formula, symmetry, theory, result
Fr₄AmO₄, "C2/m, No. 12", r2SCAN+rVV10, first-neighbor distance r(Am–O) 2.15 Å; first-neighbor distance r(Fr–O) 2.78 Å
Lu₄B₃C₄, "P-1, No. 2", r2SCAN, electron occupation of the 5d subshell per lutetium atom 2.0; electron occupation of the 4f subshell per lutetium atom 14; E_F-referenced center of mass of the occupied Lu 4f partial DOS -4.12 eV; electron occupation of the 2p subshell per boron atom 2.3; electron occupation of the 2p subshell per carbon atom 3.4; E_F-referenced center of mass of the occupied C 2p partial DOS -3.29 eV
calcium titanium sulfide (CaTiS₃), "P1, No. 1", r2SCAN, average electron effective mass 1.20 m_e
Rh4Zn3In, R-3m, r2SCAN, Re(ε) at 633 nm 0.68; ε″(633 nm) 16
Sc3Ga2Ge3, I4cm, r2SCAN, N_3d(E_F) of Sc in states/(eV·Sc atom) 0.56; N_4s(E_F) of Ga in states/(eV·Ga atom) 0.074; N_4p(E_F) of Ga in states/(eV·Ga atom) 0.22; N_4s(E_F) of Ge in states/(eV·Ge atom) 0.028; N_4p(E_F) of Ge in states/(eV·Ge atom) 0.37
PbEu₂S₃, "P-3m1, No. 164", r2SCAN+rVV10, Re(ε) at 633 nm 6.8; ε″(633 nm) 2.9
C₁₄H₃₈N₈NiO₁₂, "P-1, No. 2", r2SCAN+rVV10, first-neighbor distance r(N–Ni) 2.08 Å
ScGa, Cmcm, r2SCAN, shear modulus μ 52.0 GPa; Young's modulus E 129 GPa; ν 0.24; crystal density 4.78 g cm⁻³; bulk modulus 82.5 GPa; universal anisotropy index A^U 0.73
AgMnIrCl6, P-31c, r2SCAN+U, mean Bader effective charge Q_B of Ag 0.67 e; mean Bader effective charge Q_B of Mn 1.45 e; mean Bader effective charge Q_B of Ir 1.05 e; mean Bader effective charge Q_B of Cl -0.53 e
Cm₆TeO₁₂, "R-3, No. 148", r2SCAN, cell volume per atom 14.9 Å3/atom
Rb₂Sr₂(CO₃)₃, "I2₁3, No. 199", r2SCAN, density-of-states mass of conduction electrons 0.68 m_e; N_c at room temperature 1.4e+19 cm⁻³; ΔE to next CB 0.61 eV; effective hole mass 14 m_e; hole DOS mass m_dh 15 m_e; valence-band effective DOS at room temperature 1.5e+21 cm⁻³
Cs₃La₃ZrSe₈, "R-3m, No. 166", r2SCAN+rVV10, first-neighbor distance r(Zr–Se) 2.74 Å; first-neighbor distance r(La–Se) 2.98 Å; first-neighbor distance r(Cs–Se) 3.59 Å